r²SCAN+rVV10 predicts that a 6-atom magnesium nucleus on the clean TiC(100) surface (lowest-energy flat-lying configuration) has a shortest Mg-Mg distance within the cluster of 2.90 Å, a shortest distance to a surface C atom of 2.16 Å, a net Hirshfeld spin moment on the cluster of 0.0 μB and an adhesion energy against the free cluster frozen in this shape (positive if bound) of 8.68 eV.